Computed values

formula & space group & case & theory & remark & result \\
\hline
Ni$_{2}$FeMn & Pmmm & - & GGA-PBEsol & - & V/N 10.8 A^3/atom \\
BiSbSeTe2 & C2/m & -1.5% biaxial strain in the (100) plane & PBE+D3(BJ) & - & largest Te–ligand distance in the first coordination shell 3.051 Å; out-of-plane strain ε$_{⊥}$ for the (100) orientation 1.683 % \\
CaMnAsBi & I4/mmm & biaxial ε$_{∥}$ = +4.5%, (001) plane & HSE03 & doubtful: the step to a band edge, which was taken from another method's bands, may not hold here & computed VBM–CBM gap 0.56 eV \\
ordered Hf$_{0.75}$Zr$_{0.25}$O$_{2}$ & P-42m & under uniaxial strain of -1% in the [001] direction & HSE06@PBE & - & computed VBM–CBM gap 6.35 eV \\
InScNP & P3m1 & - & PET-OMat-S (machine-learned potential) & without LO-TO splitting & highest-frequency Γ mode without LO–TO splitting 457 cm⁻¹ \\
HfZrSi2O8 & I-4m2 & at 6 GPa & HSE06@PBE & - & computed VBM–CBM gap 7.11 eV \\
Mg2CdZnO4 & P4mm & +0.8% uniaxial strain along [110] & GGA-PBEsol & - & lowest optical phonon frequency at Γ (imaginary shown as negative) 91.26 cm⁻¹ \\
SnZnO$_{2}$ & Pm & - & GGA-PBE & - & V/N 16.1 A^3/atom \\